Calculated properties

| crystal | case | method | remark | EB(Ir 4f7/2) (EF = 0, calibrated to one experimental line) [eV] | Ir 4f7/2 core-level shift with respect to the substrate line [eV] | Ir 4f7/2 XPS shift due to initial-state effects, measured from the substrate's own peak [eV] | final-state (screening) contribution to the Ir 4f7/2 binding energy shift from the substrate line [eV] |
|---|---|---|---|---|---|---|---|
| p(2×2)-O/Ir(111) (0.25 ML, fcc hollow) | surface Ir atom (bonded to 9 Ir, and to Mo of the adsorbate; 1.3 Å below the adsorbate-free surface's top heavy atom) beside reacted MoCl5 (split into Cl4Mo (on Ir and O) and Cl (on Ir)), at a coverage of 0.98/nm² | r²SCAN ΔSCF on r²SCAN+rVV10 geometries | its lab check passed, but had no case like this; other products may be lower | 60.64 | -0.17 | -0.28 | 0.11 |